First-principles data

Formula	Theory	Remark	Result
Ti2CCl2/1L-phosphorene junction	r2SCAN+rVV10 with HSE06 band edges	this method failed a lab check: a barrier's change between two contacts, against spectra	φ_Bn 0.815 eV; φ_Bp 0.702 eV
2D heterostructure BiOBr/SnS2	HSE06 with r2SCAN's spin-orbit shift	-	calculated band gap E_g of SnS2 2.457 eV; calculated band gap E_g of BiOBr 3.083 eV